DFT results

K1 Na1 Nd1 O5 Ta1 [P4/nmm] by HSE -> E_f -2.81 eV atom⁻¹